DFT results

[r2SCAN+rVV10//rev-vdW-DF2] (CH3)2NNH2* to N(CH3)2* + NH2* conversion on an acac-precovered Mo(110) surface (2.3 acac per nm²), 1.75 nm² cell, acac: acetylacetonate (remark: the same calculation in rev-vdW-DF2 missed its lab check on clean surfaces' barriers; the layer has a lower arrangement that the search missed; any barrier to entering the layer is left out): saddle-point energy with respect to the gaseous reactant = -0.86 eV